Calculated properties

At the HISS level, the GaIn₃ScN₅(112̄0) surface [R3m] (6.9 Å thick film) shows a theoretical band gap of 2.34 eV. At the PBEsol+DMFT level, Al substituting for Co in Sc2CoGa [P4/mmm] (1 in 8) shows a largest lasting moment of a d shell in the paramagnet of 0.582 μB and a largest instantaneous moment of a d shell of 1.532 μB. According to DD-PBE0, Zn substituting for Al (site 2 of 2) in Al2B4N5As [R3] (1 in 8) has a theoretical widest gap near the Fermi level of 3.327 eV, a theoretical gap between filled and empty levels of 1.157 eV, a net spin moment of the cell of 1 μB and a largest spin moment on one atom of 0.155 μB. At the DFT-HSE06 level, Ca₄GeTe₂S₃ [C2] shows a density of 3.631 g/cm³, a mean distance to the nearest neighbour of 2.768 Å, a lattice constant a of 13.25 Å, a lattice constant b of 6.060 Å, a lattice constant c of 9.377 Å and a β of the conventional cell of 134.8 °. According to r2SCAN+D3(BJ), S substituting for As (site 2 of 6) in In6GaPAs6 [Cm] (1 in 18) (remark: doubtful: it includes the strain energy of another functional's geometry) has a substitution energy of -0.25 eV. At the PET-MAD-S 1.6 (machine-learned potential) level, TaW5 [C2/m] shows a shear modulus (Hill average) of 115.1 GPa, a Young's modulus (Hill average) of 293.6 GPa, a Poisson's ratio (Hill average) of 0.275, a longitudinal speed of sound in a polycrystal of 4.449 km/s, a transverse speed of sound in a polycrystal of 2.478 km/s and an elastic Debye temperature of 324.4 K. At the DFT-PBEsol level, substitutional S on the O site (site 1 of 2) in TaFeNi₂O₆ [R3] (1 out of 24) shows a net spin moment of the cell of 20 μB and a largest spin moment on one atom of 3.689 μB. According to BEEF-vdW, the Ga₃NiRh₂Zr₃(101̄0) surface [P6̄2m] (12.3 Å thick film) (remark: doubtful: it includes the strain energy of another functional's geometry) has a surface energy of 1.93 J/m².